First-principles data

| crystal | space group | case | functional | remark | result |
|---|---|---|---|---|---|
| pristine NiAl (110) facet | - | surface Al atom (bonded to 6 Ni and 2 Al, and to O of the adsorbate; 0.2 Å above the adsorbate-free surface's top heavy atom) beside intact adsorbed Si(OEt)4, adsorbed at a surface density of 1.08 × 10¹⁴ per cm² | r2SCAN on r2SCAN+rVV10 geometries | partly dissociated, with a bond stretched by over 18% | Bader charge of Al (ground state) 1.84 e; Bader charge of Al (with the core hole, counting its charge) 0.53 e |
| SiC | P63mc | one Al atom replacing one C atom at the (4,2)-type single Shockley SF on (0001), 6H polytype, Zhdanov notation read towards the Si face, charge state -1 | r²SCAN | - | Bader charge of Al (on the site nearest the fault plane) 2.06 e; distance from Al to its nearest atom (on the site nearest the fault plane) 2.179 Å; Bader charge of Al (far from the fault) 2.06 e; distance from Al to its nearest atom (far from the fault) 2.179 Å |
| pristine (0001) facet of α-phase Al2O3 | - | surface Al atom (bonded to 3 O, and to Cl of the adsorbate; 0.2 Å above the adsorbate-free surface's top heavy atom; one of 2 alike) beside intact adsorbed SiH2Cl2, adsorbed at a surface density of 0.73 × 10¹⁴ per cm² | r2SCAN on r2SCAN+rVV10 geometries | at best metastable, as a reacted form is lower | Bader charge of Al (ground state) 2.45 e; Bader charge of Al (with the core hole, counting its charge) 2.87 e |
| added Al atom in a-Si2N2O | - | charge state q = 0, lowest-energy site per supercell, averaged over supercells | r²SCAN | a learned potential made the glass; charge or spin leaves the guest in some cells; the guest binds to a flaw of the glass in some cells | Bader charge of Al 2.55 e; net spin moment 1 μB |
| pristine AlN (10-10) facet | - | surface Al atom (bonded to H and 3 N; 0.1 Å above the adsorbate-free surface's top heavy atom) beside reacted H2 (split into H (on N) and H (on Al)), adsorbed at a surface density of 1.08 × 10¹⁴ per cm² | r2SCAN on r2SCAN+rVV10 geometries | other products may be lower | Bader charge of Al (ground state) 2.35 e; Bader charge of Al (with the core hole, counting its charge) 2.52 e |
| Pt(111)/a-Al2O3/Pt(111) | - | Al atom (bonded to 3 O at 1.74 to 1.83 Å and 1 Pt at 2.46 Å; 2.3 Å into the amorphous Al2O3 from the electrode's outer plane) in a stack | r²SCAN | one small model of the interface | Bader charge of Al (ground state) 2.51 e; gain of electrons on the atom with a core hole (in the bands within about 1 eV of the Fermi level) 0.02 |
| pristine RuAl (110) facet | - | surface Al atom (bonded to 6 Ru and 3 Al, and to O of the adsorbate; 0.1 Å above the adsorbate-free surface's top heavy atom) beside intact adsorbed EtCOOH, adsorbed at a surface density of 1.00 × 10¹⁴ per cm² | r2SCAN on r2SCAN+rVV10 geometries | - | Bader charge of Al (ground state) 1.93 e; Bader charge of Al (with the core hole, counting its charge) 0.74 e |
| isolated Al atom on unsupported graphene with a divacancy whose rim has 4 C sites occupied by N | - | at the relaxed adatom position | r2SCAN+rVV10 | - | Bader charge of Al 2.47 e; Hirshfeld moment of Al 0.00 μB; net spin moment 0 μB; shortest Al-N distance 1.88 Å |
| a-Si3N4 with 4.3 NH2/nm² and 4.3 NH/nm² | - | Al atom (bonded to O and 2 C, and to N of the surface) of intact adsorbed AlMe2(OiPr), adsorbed at a surface density of 0.86 × 10¹⁴ per cm² | r2SCAN on r2SCAN+rVV10 geometries | one small patch, and a learned potential made the glass; the surface is metastable, as it has a lower form | Bader charge of Al (ground state) 2.36 e; Bader charge of Al (with the core hole, counting its charge) 2.55 e; adsorbate's gain of Bader electrons with the core hole (which overstates the charge transfer) 0.20 |
| pristine Al(111) | - | surface Al atom (bonded to 7 Al, and to Cl and Mo of the adsorbate; 0.3 Å above the adsorbate-free surface's top heavy atom) beside the adsorbed product of the step MoCl5 → MoCl4* + Cl*, adsorbed at a surface density of 0.91 × 10¹⁴ per cm² | r2SCAN on r2SCAN+rVV10 geometries | the product may have lower forms | Bader charge of Al (ground state) 0.75 e; Bader charge of Al (with the core hole, counting its charge) -0.46 e |
| an extra Al atom in amorphous Ni55W45 | - | relaxed from the largest voids, mean over sites | r²SCAN | a learned potential made the glass | Bader charge of Al (at the easiest hop's saddle) 1.93 e; Bader volume of Al (at the easiest hop's saddle) 5.7 Å³; magnetic moment of Al (at the easiest hop's saddle) 0.0 μB; distance from Al to its nearest atom (at the easiest hop's saddle) 2.22 Å |
| an extra Al atom in hydrogenated amorphous silicon nitride (SiN:H) with 20% H | - | charge +3, mean over cells' lowest sites | r²SCAN | the glass is a bond-switching model; the guest binds to a flaw of the glass in some cells | Bader charge of Al 2.49 e; net spin moment 0 μB |
| added Al atom in a-WSi2 | - | largest interstitial voids as initial sites, relaxed, arithmetic mean over sites | r²SCAN | a learned potential made the glass | Bader charge of Al (at the easiest hop's saddle) 1.92 e; Bader volume of Al (at the easiest hop's saddle) 6.4 Å³; magnetic moment of Al (at the easiest hop's saddle) 0.0 μB; distance from Al to its nearest atom (at the easiest hop's saddle) 2.43 Å |
| Si | Fd-3m | Al replacing Si at the coherent twin interface with (111) twin plane, charge state 0, with its electron or hole retained, as under heavy doping | r2SCAN (VASP) | - | Bader charge of Al (on the site nearest the fault plane) 1.9 e; shortest Al-Si distance (on the site nearest the fault plane) 2.424 Å; displacement of Al off its site (on the site nearest the fault plane) 0.02 Å; Bader charge of Al (far from the fault) 1.9 e; shortest Al-Si distance (far from the fault) 2.413 Å; displacement of Al off its site (far from the fault) 0.01 Å |
| Al adatom on free-standing 1L 1H-WS2 with one top-face S atom exchanged for O | - | initial adsorption site, atom arriving from below | r2SCAN+rVV10 | - | Bader charge of Al 0.98 e; shortest Al-S distance 2.58 Å; shortest Al-W distance 3.34 Å |
| single Al impurity atom in a borosilicate glass of composition four B to 15 Si | - | charge state q = +2, lowest-energy site per supercell, averaged over supercells | r²SCAN | the glass is a bond-switching model | Bader charge of Al 2.22 e; net spin moment 1 μB |
| Ti3AlC(001)–amorphous HfO2–Ti3AlC(001) junction | - | Al atom (bonded to 7 Ti at 2.73 to 2.89 Å and 2 Hf at 2.76 to 3.02 Å; in the electrode's outer plane) in a stack | r²SCAN | one small model of the interface; the stack's own moments are left out | Bader charge of Al (ground state) -1.34 e |
| V2N | P-31m | interstitial Al | r²SCAN | - | Bader charge of Al 0.53 e; magnetic moment of Al 0.0 μB; relaxation volume 17.3 Å³; shortest Al-V distance 2.19 Å |
| rhombohedral LaAlO3 | R-3c | F_O, charge state +1 | r²SCAN | - | Bader charge of Al (mean over 2 atoms 2.0 Å from the defect's centre) 2.52 e; Bader charge of La (one atom 2.6 Å from the defect's centre) 2.17 e; Bader charge of O (mean over 4 atoms 2.6 Å from the defect's centre) -1.56 e; Bader charge of O (mean over 4 atoms 2.7 Å from the defect's centre) -1.56 e; Bader charge of La (one atom 2.7 Å from the defect's centre) 2.16 e; Bader charge of La (one atom 2.8 Å from the defect's centre) 2.16 e |
| added Al atom in a-TiB2 | - | largest interstitial voids as initial sites, relaxed, arithmetic mean over sites | r²SCAN | a learned potential made the glass | Bader charge of Al (at rest) 1.90 e; Bader volume of Al (at rest) 6.5 Å³; magnetic moment of Al (at rest) 0.0 μB; distance from Al to its nearest atom (at rest) 2.14 Å |
| one Al atom on a free-standing trigonal-prismatic (1H) MoS2 monolayer lacking one S atom in the upper face and the S atom directly beneath it | - | at the relaxed adatom position | r2SCAN+rVV10 | - | Bader charge of Al 0.83 e; Hirshfeld moment of Al 0.86 μB; net spin moment 3 μB; shortest Al-Mo distance 2.72 Å |